According to HSE06, tetragonal AuCuIn2Se4 [I-4] has an E_form of -0.50 eV per atom.

At the HSE06 level, orthorhombic CaAg4P2 [Cmmm] (+1.6% (001) biaxial strain) shows an electronic density of states near the Fermi level (within about 0.2 eV) of 0.201 states/eV per atom, an E_strain of 4.032 meV/atom and an average in-plane stress (tensile positive) of 2.064 GPa.

According to r2SCAN, monoclinic CdPb3Sn2Se4Te2 [C2] has a hole effective mass (harmonic mean over directions) of 0.139 mₑ and a maximum phonon frequency at Γ (simulation cell) of 143.3 1/cm.

At the r2SCAN+SOC level, PdIrGeSi [P4mm] shows a mean atomic volume of 14.9 Å³ per atom.

According to SevenNet-l3i5 (machine-learned potential), Ti4AuIn3 [P4/mmm] has a mean atomic volume of 18.8 Å³ per atom.

At the r2SCAN-L level, Mg2ZnCdSe4 [Cm] shows a computed energy band gap of 1.95 eV.

According to r2SCAN+rVV10, Cs2SrMnI4Br2 [I4/mmm] has a magnetic moment per atom of 0.50 Bohr magnetons per atom.

At the r2SCAN level, LiICl2 [P63/mmc] (remark: doubtful) shows an ε_s of 14.1.

According to SCAN, orthorhombic Na2HgBr4 [Cmmm] has an E_form of -1.33 eV per atom.

According to PBEsol, tetragonal Ga2SiSe [I-42d] (under biaxial strain of +1% in the (100) plane, other dimensions fixed) has a computed min. direct gap of 0.838 eV.

At the r2SCAN+SOC level, orthorhombic YCuZn [Cmcm] shows a mean atomic volume of 18.4 Å³ per atom.

At the r2SCAN level, triclinic Bi2Sb4O8Se [P-1] (remark: doubtful) shows a hole effective mass (harmonic mean over directions) of 1.543 mₑ.

According to HSE12s, cubic MnFeSn2 [Fm-3m] has a lowest zone-center optical phonon frequency (negative if imaginary) of 62.69 1/cm.

According to MACE-MPA-0 (machine-learned potential), tetragonal ZrTa2Ga4 [I4/mmm] has an elastic stiffness c44 of 47.03 GPa, a Poisson's ratio ν_H in the Hill approximation of 0.297, a longitudinal wave velocity of the polycrystalline aggregate of 4.778 km/s, a transverse wave speed c_T in a polycrystalline solid of 2.565 km/s and a Debye temperature Θ_D from the average sound velocity of 331.1 K.

At the PET-OMat-S (machine-learned potential) level, NiAgAl [Cmcm] shows a mean atomic volume of 14.6 Å³ per atom.

According to r2SCAN, monoclinic NaAgFeBr4 [P2/m] has a maximum phonon frequency at Γ (simulation cell) of 194.3 1/cm, a largest atomic spin magnetic moment of 3.629 μB and an enthalpy of mixing ΔH_mix from the Cmmm end members Ag2FeBr4 and Na2FeBr4 of 5.178 meV/atom.

At the PBE0 level, trigonal Ba2H3Br [P-3m1] (+4.5% shear, axes [11-20] and [1-100]) shows a computed energy band gap of 3.79 eV.

At the HSE06 level, rhombohedral Ga3B4As7 [R3m] shows a computed energy band gap of 0.96 eV.

At the PET-MAD-S 1.6 (machine-learned potential) level, orthorhombic MgCdZnSe3 [Imm2] shows a mean atomic volume of 25.9 Å³ per atom.

According to HSEsol, B2 MnRh (under biaxial strain of +2.4% in the (110) plane, other dimensions fixed) has a computed energy band gap of 0.00 eV.

At the PET-MAD-S 1.6 (machine-learned potential) level, tetragonal Be2CdZn2Te5 [I-4m2] shows a Hill-averaged shear modulus G_H of 25.66 GPa, a Young's modulus (Voigt–Reuss–Hill average) of 65.32 GPa, an elastic stiffness c11 of 87.76 GPa, an elastic stiffness c12 of 18.02 GPa, an elastic stiffness c13 of 36.44 GPa and an elastic stiffness c33 of 74.60 GPa.

According to PBEsol, orthorhombic LuCoC2 [Amm2] (+1.5% shear, axes [001] and [010]) (remark: doubtful: the differences between the cells may be largely numerical noise or rounding; without LO-TO splitting) has a top zone-centre optical mode of 1325 1/cm.

At the r2SCAN level, orthorhombic ordered In0.2Al0.8P0.6As0.4 [Imm2] (-1.2% (001) biaxial strain) (remark: without LO-TO splitting) shows a top zone-centre optical mode of 452 1/cm.

At the r2SCAN level, tetragonal Ti4RhAg [P4/mmm] shows a lattice constant a of 3.015 Å, a c-axis lattice parameter of 10.72 Å, a mass density of 6.854 g/cm³ and a mean nearest-neighbor separation of 2.747 Å.

According to r2SCAN, orthorhombic LaLu3O6 [Pmn2_1] has a maximum phonon frequency at Γ (simulation cell) of 600.9 1/cm and an enthalpy of mixing ΔH_mix from the Pnma end members La2O3 and Lu2O3 of 21.09 meV/atom.

At the r2SCAN level, tetragonal ZnCN2 [I-42d] (at 4 GPa) shows a lowest zone-center optical phonon frequency (negative if imaginary) of 51.17 1/cm.

At the r2SCAN level, CdZn3TeSe3 [Pm] shows a mean atomic volume of 25.6 Å³ per atom.

According to EAM (force field), NiCu3Ag2 [P-3m1] (-1% uniaxial strain along [0001]) has a lowest zone-center optical phonon frequency (negative if imaginary) of 44.43 1/cm.

According to rev-vdW-DF2, rhombohedral Ti3Mo3PtAl [R3] has a mean atomic volume of 15.6 Å³ per atom.

At the HSE06 level, trigonal ordered Mg0.5Hg0.5S [P3m1] shows a computed min. direct gap of 1.626 eV.

According to SG4, tetragonal SrCu2SiAs [I4mm] has an E_form of -0.50 eV per atom.

According to TASK, monoclinic Mg4ZnCdS6 [C2/m] (at 15 GPa) has a computed min. direct gap of 3.303 eV.